Computed values

MgZnSn2O6 (R3), neutral Mg-on-Zn antisite, 40-atom cell, from the pure elements / PET-OMat-S (machine-learned potential) / defect formation enthalpy ΔHf: -2.82 eV